{"compound": "rhombohedral Co-Ni-Cu compound CoNi2Cu(11-20) slab", "space_group": "R-3m, rhombohedral", "system": "3.7 Å film", "method": "r²SCAN+rVV10", "net spin moment [μ_B/atom]": 0.90}
{"compound": "cubic cesium cadmium nickel fluoride Cs2CdNiF6", "space_group": "Fm-3m, cubic", "method": "GGA-PBEsol", "remark": "not the ground state", "net spin moment [μ_B/atom]": 0.20}
{"compound": "Mn-Ni compound MnNi2", "system": "(001) film, about 11 Å thick ({100} on the underlying cubic axes), with Fe for the outermost Mn", "method": "BEEF-vdW", "net spin moment [μ_B/atom]": 1.46}
{"compound": "tetragonal strontium copper manganese germanide SrCuMnGe2(100) slab", "space_group": "I-4m2, tetragonal", "system": "4.2 Å film", "method": "GGA-PBEsol", "net spin moment [μ_B/atom]": 0.75}
{"compound": "rhombohedral chromium manganese telluride CrMn3Te8", "space_group": "R-3m, rhombohedral", "system": "sheet, 2 layers", "method": "HSE03", "net spin moment [μ_B/atom]": 0.95}
{"compound": "monoclinic Hf4VS8Se2", "space_group": "Cm, monoclinic", "system": "sheet, 2 layers", "method": "rVV10", "net spin moment [μ_B/atom]": 0.07}
{"compound": "FeGeO3 clinopyroxene", "space_group": "C2/c", "system": "(001) surface, 7.5 Å film", "method": "HSE12", "net spin moment [μ_B/atom]": 0.80}
{"compound": "orthorhombic Al-Co-Ni-Cu compound AlCoNiCu", "space_group": "Pmmm, orthorhombic", "method": "TM", "net spin moment [μ_B/atom]": 0.21}
{"compound": "rhombohedral Pd-Ni-Cu compound PdNiCu2(11-20) slab", "space_group": "R-3m, rhombohedral", "system": "6.5 Å film", "method": "AM05", "net spin moment [μ_B/atom]": 0.07}
{"compound": "Ru-Co-Al compound RuCo4Al5", "system": "(101) film, about 11 Å thick ({510} on the underlying cubic axes), with Cu for the outermost Al", "method": "GGA-PBEsol", "net spin moment [μ_B/atom]": 0.18}
{"compound": "tetragonal Ti-Nb-W-Co compound TiNb5W2Co4", "space_group": "I4/mmm, tetragonal", "method": "PBEsol+SOC", "remark": "doubtful: the result may owe much to the strain of another method's geometry", "net spin moment [μ_B/atom]": 0.34}
{"compound": "Pt2NiCu3", "system": "(001) film, about 11 Å thick (on the ordered crystal's own axes), with Fe for the outermost Cu", "method": "r²SCAN", "net spin moment [μ_B/atom]": 0.78}
{"compound": "zircon-type ytterbium vanadate", "method": "HISS", "net spin moment [μ_B/atom]": 0.17}
{"compound": "monoclinic Mn-Pt-Cu compound MnPt2Cu6(001) slab", "space_group": "C2/m, monoclinic", "system": "11.1 Å film", "method": "GGA-PBEsol", "remark": "not the ground state", "net spin moment [μ_B/atom]": 0.46}
{"compound": "tetragonal strontium molybdenum fluoride SrMoF6(110) slab", "space_group": "I4/m, tetragonal", "system": "8.7 Å film", "method": "AM05", "net spin moment [μ_B/atom]": 0.25}
{"compound": "RbMgMnCl6", "space_group": "C2", "system": "(100) surface, 9.8 Å film", "method": "GGA-PBEsol", "net spin moment [μ_B/atom]": 0.44}
{"compound": "trigonal Fe-Ga-Al compound Fe7GaAl4", "space_group": "P-3m1, trigonal", "method": "mBEEF", "net spin moment [μ_B/atom]": 1.25}
{"compound": "L12 Fe3Ge", "method": "vdW-DF-cx", "net spin moment [μ_B/atom]": 1.56, "measured": "saturation moment per atom 1.65 μB (cubic L1_2 (ε1), 0 K)"}
{"compound": "rhombohedral Pd-Ni-Au compound Pd2NiAu(11-20) slab", "space_group": "R-3m, rhombohedral", "system": "4.1 Å film", "method": "HSE", "remark": "doubtful: the cells may be in different spin or electronic states, so their differences needn't come from the stated change", "net spin moment [μ_B/atom]": 0.43}
{"compound": "FePt3Ni4", "space_group": "Immm", "method": "GGA-PBEsol", "net spin moment [μ_B/atom]": 0.86}
{"compound": "Co4NiAg3", "space_group": "Cmmm", "method": "LDA", "net spin moment [μ_B/atom]": 0.88}
{"compound": "CoCr2Te4", "space_group": "C2/m", "system": "(001) surface, 11.6 Å film", "method": "LDA", "net spin moment [μ_B/atom]": 1.05}
{"compound": "potassium rhodium fluoride KRhF6", "system": "(11-20) film, about 8 Å thick", "method": "GGA-PBEsol", "net spin moment [μ_B/atom]": 0.25}
{"compound": "PtFeO2", "system": "(11-20) film, about 8 Å thick (on the ordered crystal's own axes)", "method": "vdW-DF2", "net spin moment [μ_B/atom]": 0.43}